formula & symmetry & case & method & remark & result \\
\hline
the (31-44) twin boundary in hcp Ti & - & - & r²SCAN & - & closest Ti-Ti approach 2.51 Å \\
α-cristobalite SiO2(101) with 4.9 single silanols per nm² & - & band of the bend of OH bonded to Hf and Si (mixed with the O-C stretch of CH3 bonded to O; one mode per cell) at the reacting site after the step O-Hf(OMe)3* + H2S → O-Hf(OMe)2(SH)* + MeOH (earlier: Hf(OMe)4 monomer binds at O-H and loses OMe as MeOH), 1.6 nm² cell & GGA-PBEsol & not checked against measurements; the product may have lower forms & IR intensity per cell with the field normal to the surface 93 km/mol \\
rhombohedral LaAlO₃ & R3̄c, no. 167 & nitrogen-vacancy pair (N_O–V_Al), charge +2, C1 symmetry, local vibrational mode: the 2nd highest of 3 found about its light atoms, an asymmetric O-N-O stretch & PBEsol at r²SCAN's lattice & its lab check passed, but had no case like this & harm. freq. 1182 cm-1 \\
hydroxylated monoclinic HfO₂(1̄11) surface (2.3 terminal OH/nm², 2.3 bridging OH/nm²) & - & C atom (in C8H8O2Ru; bonded to H, 2 C and Ru; one of 4 alike) of the adsorbed product of the step Ru(chd)(CO)3 → Ru(chd)(CO)2* + CO (chd = 1,3-cyclohexadiene), θ = 0.76 nm⁻² & r²SCAN ΔSCF on r²SCAN+rVV10 geometries & not checked against measurements; the product may have lower forms & core-level C 1s binding-energy shift (relative to C bonded to H, 2 C and Ru in gaseous Ru(chd)(CO)3, C-C 1.43 to 1.51 Å, C-Ru 2.22 Å) -0.82 eV; initial-state part of the C 1s shift (relative to C bonded to H, 2 C and Ru in gaseous Ru(chd)(CO)3, C-C 1.43 to 1.51 Å, C-Ru 2.22 Å) -0.01 eV; final-state (screening) part of the C 1s shift (relative to C bonded to H, 2 C and Ru in gaseous Ru(chd)(CO)3, C-C 1.43 to 1.51 Å, C-Ru 2.22 Å) -0.81 eV \\